We ran r²SCAN+rVV10 on orthorhombic SrLaBi (space group #44) (remark: doubtful: it includes the strain energy of another functional's geometry) and found that its energy of mixing from Sr2Bi and La2Bi in the I4/mmm structure is 113.4 meV/atom.